1. Mg replacing Ti at the 180° (100) DW in tetragonal-phase BaTiO3, a and b fixed to the SrTiO3 lattice, q = -2, defect site (0.5, 0.5, 0.5) in the paraelectric reference cell, 65 Å² of wall per defect, wall kept planar as it moves: r2SCAN+rVV10 (remark: not checked against measurements; the defect partly reverses its neighbours; uncorrected for its images' field, which can attract the wall) migration barrier for the domain-wall step through the defect, easier direction 0.121 eV, energy barrier for the domain wall to step through the defect in the harder direction 0.121 eV, overall energy barrier for the domain wall to pass the defect, easier direction 0.354 eV, overall DW propagation barrier across the defect site (harder direction) 0.354 eV
2. O–H⁺ bonded proton at the (110)-plane 180° domain wall in Pca2₁ orthorhombic Hf0.5Zr0.5O2, tetragonal pattern flipped across the wall, polar layers aligned, layered cation order alternating along c, q = +1, site (0.25, 0.75, 0.25) in the non-polar parent cell, 3-coordinated O site, 74 Å² of wall per defect, O passing through the cation plane as the wall moves: PBEsol on r2SCAN+rVV10 geometries (remark: not checked against measurements; depends on the cell's width; uncorrected for its images' field, which can attract the wall) migration barrier for the domain-wall step through the defect, easier direction 0.185 eV, energy barrier for the domain wall to step through the defect in the harder direction 0.270 eV, overall energy barrier for the domain wall to pass the defect, easier direction 0.398 eV, overall DW propagation barrier across the defect site (harder direction) 0.398 eV
3. V_O point defect at the 180° DW on (010) in o-HfO2 (Pca2_1), with the tetragonal pattern kept and the polar layers in register, at -1% biaxial strain across the polar axis, charge 0, defect at (0.25, 0.75, 0.25) of the non-polar parent's cell, 3-fold O site, one defect per 53 Å² of wall, wall moving with oxygen staying in its cation tetrahedron: LDA on r2SCAN+rVV10 geometries (remark: not checked against measurements; may be far too low, as this method favours a form midway through the step) migration barrier for the domain-wall step through the defect, easier direction 0.061 eV, energy barrier for the domain wall to step through the defect in the harder direction 0.062 eV, activation energy for motion of an equal area of pristine domain wall 0.128 eV